DFT results

1. Au1 Nb1 Rh1 (space group I4mm): PET-MAD-S 1.6 (machine-learned potential) (remark: without LO-TO splitting) highest-frequency Γ mode without LO–TO splitting 205 1/cm
2. Hf3TiBi4 (space group Pmmn): rVV10 (remark: without LO-TO splitting) highest-frequency Γ mode without LO–TO splitting 207 1/cm
3. Al1 In1 Sc1 Y1 (space group F-43m): DFT-PBEsol (remark: without LO-TO splitting) highest-frequency Γ mode without LO–TO splitting 234 1/cm
4. Bi2 Ca1 In2 Sn1 (space group Pmc2_1): DFT-r2SCAN (remark: without LO-TO splitting) highest-frequency Γ mode without LO–TO splitting 185 1/cm
5. Ba2 Ga1 Sn6 (space group Fm-3m): DFT-PBEsol (remark: without LO-TO splitting) highest-frequency Γ mode without LO–TO splitting 137 1/cm
6. Hf1 Mn1 O4 (space group P2/c): DFT-PBEsol (remark: not the ground state; without LO-TO splitting) highest-frequency Γ mode without LO–TO splitting 749 1/cm
7. HfNbNiSi2 (space group C2/m): DFT-PBEsol (remark: without LO-TO splitting) highest-frequency Γ mode without LO–TO splitting 474 1/cm
8. Nb1 Rh5 Zr6 (space group Immm): PET-OMat-S (machine-learned potential) (remark: without LO-TO splitting) highest-frequency Γ mode without LO–TO splitting 208 1/cm
9. Al1 Co1 Ru1 Ti1 (space group F-43m): SevenNet-0 (machine-learned potential) (remark: without LO-TO splitting) highest-frequency Γ mode without LO–TO splitting 273 1/cm
10. Mg5Pd4Sn (space group P4/mmm): DFT-PBEsol (remark: without LO-TO splitting) highest-frequency Γ mode without LO–TO splitting 309 1/cm
11. Au8 Co1 (space group I4/mmm): PET-OMat-S (machine-learned potential) (remark: not the ground state; without LO-TO splitting) highest-frequency Γ mode without LO–TO splitting 137 1/cm
12. Sr2 Zn3 (space group Cmce): PET-MAD-S 1.6 (machine-learned potential) (remark: without LO-TO splitting) highest-frequency Γ mode without LO–TO splitting 152 1/cm